LDA run on rhombohedral Li2TiMoO6 (R3, rhombohedral) finished: calculated smallest direct gap = 2.683 eV